Sn$_2$CdMgO$_6$ (R3) was studied in revTPSS, where its calculated max. energy gap near E$_F$ equals 1.890 eV and its calculated ε(lowest unoccupied) − ε(highest occupied) equals 1.890 eV.
Within HSE06@PBE, the (11$\bar{2}$0) surface of GeSi$_2$ (P3m1) (hydrogen-terminated film, 7.8 Å thick) is found to have a calculated band gap E$_g$ of 1.9 eV.
Aluminum replacing boron (Al$_{B}$) in a sheet of boron nitride (site fraction 1/16) was studied in RPBE (remark: doubtful), where its electron affinity (EA) equals 1.8 eV.
scandium monotelluride (P6$_3$/mmc) was studied in rSCAN, where its DOS within ~0.4 eV of E$_F$ equals 0.616 states/eV per atom.